DFT results

compound, system, functional, remark, result
Sc-doped Σ5 (210)[001] symmetric tilt grain boundary in fcc Cu, "substituting for Cu, 7.0 solute atoms per nm²", r2SCAN, the solute changed the boundary's structure, "shortest Sc-Cu distance 2.35 Å; Bader charge of the Sc solute 1.55 e; expansion normal to the boundary, relative to the clean one 0.21 Å"
"Pca2₁ ZrO2 with 6.25% Gd on cation sites, compensated by vacancies on 1.56% of O sites", "clamped to the polar phase's (111) plane at -1% biaxial strain, in its own lowest orientation, one quasi-random Zr30Gd2O63 cell", r2SCAN, not checked against measurements; 4f levels left out, calculated band gap (counting any defect levels) 4.00 eV
"SiOCN glass (H atomic fraction 11%, model stoichiometry Si40O40N18C10H14)", "one CO2 molecule, at one cell's bottleneck, in a ring of 8 Si, 2 C, 1 N and 5 O atoms, centred 1.86 Å from the nearest atom of the undisturbed glass, closest contact C to H 2.35 Å, at the transition state", r2SCAN+rVV10, "the glass is a bond-switching model; for the intact gas, which may also react with the glass", Bader charge of the molecule -0.06 e; longest bond length in the molecule 1.171 Å; largest displacement of an atom of the glass 1.23 Å; strain energy of the glass 0.49 eV
"AlMe3 adsorbed on θ-TaN(0001), with a full layer of NH in the places of the next N", "coverage 1.12 per nm², intact", r2SCAN+rVV10, "not checked against measurements; an idealized termination; counts from the monomer, though the vapour can be largely dimers", adsorption energy (negative if bound) -0.90 eV